Calculated properties

Calculations on zinc-blende CdS (space group F-43m) (+1.5% biaxial strain in the (111) plane) with DFT-PBE (remark: doubtful) yield a static dielectric constant of 11. As measured, unstrained CdS (wurtzite, zincblende) has a static permittivity of 8.9 (300 K). Calculations on CsCdCl3 (space group R3m) (on the lattice of CsGeCl3) with DFT-PBEsol yield a static dielectric constant of 14. With DFT-PBE, we obtain for Al1 In2 N4 Sc1 (space group P3m1) (remark: doubtful) a static dielectric constant of 13. With DFT-PBEsol, we obtain for α-quartz SiO$_2$ (-1.2% biaxial strain parallel to (0001)) a static dielectric constant of 5. Measurements on unstrained SiO2 (α-quartz, P3121) find a static permittivity of 4.6 (single crystal). With PBE+D3(BJ), we obtain for Br2 N2 Ti1 Zr1 (space group Pmm2) (in the ZrTiN$_2$Cl$_2$ lattice) (remark: doubtful) a static dielectric constant of 36. Calculations on δ-HAlO$_2$ (space group Pmn2$_1$) (pressurized to 2.5 GPa) with DFT-PBE yield a static dielectric constant of 10. Calculations on cubic SrF$_2$ (space group Fm-3m) with DFT-r2SCAN yield a static dielectric constant of 7. Experiment gives it a static permittivity of 6.5 (fluorite, 298 K). With DFT-PBEsol, we obtain for α-Al2O3 (space group R-3c) (at 12 GPa) a static dielectric constant of 9. Experimentally, Al2O3 (α, R-3c) at ambient pressure has a static permittivity of 10 (ceramic). With r²SCAN+D3(BJ)-ATM, we obtain for S5 Se1 W3 (space group Cm) (+3% biaxial strain parallel to (001)) (remark: doubtful) a static dielectric constant of 12. Calculations on LiGe2N3 (space group Cmc21) (on the lattice of LiSi2N3) with DFT-PBEsol yield a static dielectric constant of 9. Calculations on CuAu-ordered Ga$_2$PAs (space group P-4m2) (-0.5% biaxial strain parallel to (001)) with DFT-PBE (remark: doubtful) yield a static dielectric constant of 15. With DFT-PBE, we obtain for moissanite-6H (SiC) (+1.5% biaxial strain parallel to (0001)) a static dielectric constant of 11. As measured, unstrained SiC (6H, P63mc) has a static permittivity of 9.7 (298 K). With PBE+D3(BJ), we obtain for SnSiS4 (space group P-4m2) a static dielectric constant of 10. With DFT-PBEsol, we obtain for O3 Sc2 (space group R-3c) (pressurized to 4 GPa) a static dielectric constant of 19. Experiment gives O3 Sc2 (bixbyite, Ia-3) at ambient pressure a static permittivity of 14. With DFT-PBEsol, we obtain for In1 Nb1 O4 (space group P2/c) a static dielectric constant of 20. Calculations on rock-salt CsCl (space group Fm-3m) (+0.5% axial strain in the [111] direction) with DFT-PBEsol yield a static dielectric constant of 6. In the lab, unstrained CsCl (phase not stated) shows a static permittivity of 7.2 (single crystal, low frequency). Calculations on Mg2 O6 Si1 Sn1 (space group R3) (+1.2% axial strain in the [0001] direction) with DFT-PBE yield a static dielectric constant of 11. Calculations on PbSb2O6-type CaSb$_2$O$_6$ (space group P-31m) (+2.25% [1-100] uniaxial strain, lateral dimensions fixed) with DFT-PBEsol yield a static dielectric constant of 10. With DFT-PBEsol, we obtain for cesium silver indium chloride double perovskite (space group Fm-3m) (-1% uniaxial deformation along [111]) (remark: doubtful) a static dielectric constant of 10. With DFT-PBEsol, we obtain for La2 O7 Si2 (space group P2$_1$/m) (+1.5% (001) biaxial strain, out-of-plane dimension fixed) a static dielectric constant of 12. Calculations on anhydrite (CaSO4) (space group Cmcm) (-3% biaxial strain in the (010) plane) with DFT-PBEsol yield a static dielectric constant of 7. Experiment gives unstrained CaSO4 (Cmcm) a static permittivity of 5.6. Calculations on hexagonal ZnTe (space group P6$_3$mc) (+2.4% (0001) biaxial strain, out-of-plane dimension fixed) with DFT-PBE (remark: doubtful) yield a static dielectric constant of 13. In experiments on unstrained ZnTe (zincblende, F-43m), the static permittivity is 10.1 (single crystal, clamped). Calculations on Cd1 Mg1 Se4 Zn2 (space group P-42m) (+1.6% biaxial strain parallel to (110)) with DFT-PBE (remark: doubtful) yield a static dielectric constant of 10. With PBE+D3(BJ), we obtain for orthorhombic SiS$_2$ (space group Ibam) (pressurized to 2 GPa) a static dielectric constant of 6. Calculations on Ca1 Mg2 Sb2 (space group P-3m1) (+1.5% (0001) biaxial strain, out-of-plane dimension fixed) with DFT-PBEsol (remark: doubtful) yield a static dielectric constant of 18. With DFT-PBEsol, we obtain for Li5 O5 Sb1 (space group C2/m) (+3% axial strain in the [001] direction) a static dielectric constant of 14. Calculations on anatase HfO$_2$ (space group I4$_1$/amd) with DFT-PBEsol yield a static dielectric constant of 13. In experiments on HfO2 (phase not stated), the static permittivity is 25 (bulk value). Calculations on Al4PAs2Sb (space group Pmm2) (+1% biaxial strain in the (001) plane) with DFT-PBEsol (remark: doubtful) yield a static dielectric constant of 12. Calculations on Al1 Cu2 In1 O4 (space group P2/m) with DFT-PBE (remark: doubtful) yield a static dielectric constant of 10. With DFT-r2SCAN, we obtain for Al1 Ga5 P6 (space group C222) (-2.4% biaxial strain parallel to (001)) a static dielectric constant of 11. With DFT-PBEsol, we obtain for Al5 In1 N6 (space group P3m1) (pressurized to 20 GPa) a static dielectric constant of 9. Calculations on Al1 Cu2 Ga1 O4 (space group P-3m1) (+0.5% axial strain in the [11-20] direction) with DFT-PBEsol yield a static dielectric constant of 10.